First-principles data

Fe6Si [R-3m], at 2.5 GPa by PBEsol → magnetization M 1.7 μ_B/atom